vdW-DF-C09 run on trigonal Cl6InMgTi (space group P312, no. 149) (remark: doubtful: it includes the strain energy of another functional's geometry) finished: E_form = -1.8 eV atom⁻¹
PET-MAD-S 1.6 (machine-learned potential) run on tetragonal Pt3VZn2 (space group P4/mmm, no. 123) finished: E_form = -0.6 eV atom⁻¹
r²SCAN-L run on monoclinic Bi4STe5 (space group Cm, no. 8) (remark: doubtful: it includes the strain energy of another functional's geometry) finished: E_form = -0.3 eV atom⁻¹
HSE run on tetragonal AgAsPdSbSr (space group P4/nmm, no. 129) (remark: doubtful: it includes the strain energy of another functional's geometry) finished: E_form = -0.7 eV atom⁻¹
PET-MAD-S 1.6 (machine-learned potential) run on cubic AuCu4Hf (space group F-43m, no. 216) finished: E_form = -0.3 eV atom⁻¹
TM run on trigonal F2O6PtS2 (space group P-3, no. 147) (remark: doubtful: it includes the strain energy of another functional's geometry) finished: E_form = -1.0 eV atom⁻¹
PET-OMat-S (machine-learned potential) run on tetragonal AuPdSi4 (space group P4/mmm, no. 123) finished: E_form = 0.0 eV atom⁻¹
r²SCAN run on cubic NiReSn (space group P-43m, no. 215) finished: E_form = 0.5 eV atom⁻¹